DFT results

According to r²SCAN, a Ga atom (bonded to 4 O; 3.91 Å from the defect) at interstitial H (charge -1; as H on metal; nearest metals Zn at 1.6 Å, Zn at 1.8 Å, Zn at 3.3 Å, Ga at 3.4 Å and Ga at 3.7 Å) in low-density amorphous InGaZnO₄ (5.24 g/cm³) (remark: such values missed their lab check; a learned potential made the glass; usually not the lowest form at this charge) has a ⁷¹Ga NMR quadrupolar coupling parameter C_Q of 20.1 MHz and a quadrupolar asymmetry of 0.54.